{"formula": "NbLi2Se2", "sg": "P-4m2, no. 115", "case": "P-4m2 order with 100% unlike pairs", "xc": "MS2", "remark": "doubtful: it includes the strain energy of another functional's geometry", "energy per atom referenced to the P-4m2-ordered phase with 67% unlike pairs [meV atom⁻¹]": -5.151}